First-principles data

Formula; Space group; Case; Theory; Remark; Vacuum work function [eV]; experimental value
BaN2 (barium pernitride); C2/c, No. 15; (010) slab, 6.5 Å film; PBEsol; -; 1.97; -
(010)-oriented GaAlSb2 surface; Cm, No. 8; 5.6 Å film; WC; -; 4.34; -
Ge2BiSb3Te8; Pm, No. 6; 2D form, 2 layers; rev-vdW-DF2; doubtful; 4.42; -
NbW2S6; Cm, No. 8; 2D form, 1 layer; rVV10; -; 5.90; -
(100)-oriented Mo2CSi surface; Pmn21, No. 31; 8.9 Å film; PBEsol; -; 4.46; -
(101)-oriented RhCo2Pt3 surface; P4/mmm, No. 123; 10.6 Å film; PBE; -; 4.90; -
CaPd2As2; -; (100) film, about 9 Å thick (on the ordered crystal's own axes), with P for the outermost As; r2SCAN; -; 4.01; -
LiFeAs (lithium iron arsenide); P4/nmm, No. 129; (100) slab, 7.6 Å film; PBEsol; -; 4.19; -
ZrN (zirconium nitride); P63/mmc, No. 194; (10-10) slab, 5.5 Å film; PBEsol; -; 3.48; ZrN (Fm-3m): work function 3.9 eV
(0001)-oriented hcp cadmium surface; -; 10.6 Å film; PBEsol+D3(BJ); -; 3.94; Cd (hexagonal close-packed, P63/mmc): work function 4.07 eV (photoelectric)
HfSi (hafnium monosilicide); P63/mmc, No. 194; (11-20) slab, 3.7 Å film; PBE; -; 4.78; -
(110)-oriented fluorite-type Al2Cu surface; Fm-3m, No. 225; 10.1 Å film; PBEsol; -; 4.58; -